Calculated properties

PBEsol predicts that Sb_Nb (site 2 of 2) in hexagonal MnNb3Se6 [No. 182] (1 of 12 replaced) has a substitutional energy of 4.09 eV.

SevenNet-0 (machine-learned potential) gives Sn_Al (site 1 of 3) in orthorhombic Al4La2MgZn3 [No. 21] (1 of 12 replaced) a substitutional energy of -0.06 eV.

PBEsol gives Sn_As (site 3 of 5) in monoclinic As5Ga6P [No. 6] (1 of 10 replaced) a substitutional energy of 1.48 eV.

PBEsol gives Pb substituting for Sc (site 2 of 4) in Sr3Sc4O9 [R3] (1 in 8) (remark: doubtful) a substitutional energy of 7.21 eV.

r2SCAN gives Ni_Rh in a sheet of AlCl6Rh (1 of 4 replaced) a substitutional energy of 0.57 eV.

PBEsol predicts that B_Ga (6-fold site) in monoclinic Al2Ga3InSb6 [No. 3] (1 of 12 replaced) has a substitutional energy of 2.46 eV.

PBEsol gives Pb substituting for Ge in Cu2GeS3 [Imm2] (1 in 5) a substitutional energy of 0.77 eV.

PET-OMat-S (machine-learned potential) gives Au_Pt (site 1 of 2) in rhombohedral Cu3Pt4 [No. 146] (1 of 16 replaced) a substitutional energy of 0.26 eV.

LDA gives Al_Si in orthorhombic C3Si2Ti [No. 44] (1 of 10 replaced) (remark: doubtful: it includes the strain energy of another functional's geometry) a substitutional energy of 1.53 eV.

HSE06 gives W_Ta in tetragonal Ge2HfTa2Zr [No. 107] (1 of 10 replaced) a substitutional energy of 0.36 eV.

PBEsol predicts that N substituting for B in AlB2-type PuB2 [P6/mmm] (1 in 24) (remark: not the ground state) has a substitutional energy of -0.18 eV.

SevenNet-0 (machine-learned potential) predicts that Se_Cl (4-fold site) in orthorhombic ordered Rb0.5Li0.5Cl [No. 63] (1 of 24 replaced) has a substitutional energy of 2.75 eV.

HSE06 gives Cu_Zn in tetragonal Sr4Zn [No. 139] (1 of 5 replaced) a substitutional energy of 0.45 eV.

r2SCAN+SOC gives As_P in cubic PV3 [No. 223] (1 of 8 replaced) a substitutional energy of 0.82 eV.

HSE06+D3(BJ) gives S_Se in tetradymite-type Sb2SeTe2 (1 of 13 replaced) a substitutional energy of -0.06 eV.

PBEsol predicts that Ti_In in triclinic AlCu2InS2Se2 [No. 1] (1 of 4 replaced) has a substitutional energy of -0.76 eV.

HSE06 gives Au_Pt (site 1 of 3) in tetragonal Al3La2Pt4Si [No. 115] (1 of 16 replaced) (remark: doubtful) a substitutional energy of 1.20 eV.

r2SCAN+rVV10 gives As_Te (next to 4 Hg) in tetragonal ordered Cd0.2Hg0.8Te [No. 82] (1 of 15 replaced) a substitutional energy of 0.95 eV.

r2SCAN predicts that Al substituting for Si (next to 1 Ge, 4 Si and 5 W) in WGeSi [P4mm] (1 in 16) has a substitutional energy of -0.07 eV.

PBEsol predicts that Zr_Al (site 1 of 2) in D022 vanadium trialuminide (1 of 27 replaced) has a substitutional energy of 0.59 eV.

r2SCAN-L gives Li_Zn in triclinic Ga2SSe3Zn [No. 1] (1 of 5 replaced) (remark: doubtful: it includes the strain energy of another functional's geometry) a substitutional energy of 0.24 eV.

SevenNet-0 (machine-learned potential) gives C substituting for N (site 1 of 2) in Y5ZrN6 [C2/m] (1 in 18) a substitutional energy of 2.46 eV.

LDA predicts that Cd substituting for Ga (site 2 of 2) in hexagonal Ga2S3 [P61] (1 in 12) (remark: doubtful: it includes the strain energy of another functional's geometry) has a substitutional energy of 1.42 eV.

PET-OMAD-S (machine-learned potential) gives Au_Ag (5-fold site) in tetragonal Ag3Al4InLa2 [No. 115] (1 of 12 replaced) a substitutional energy of -1.16 eV.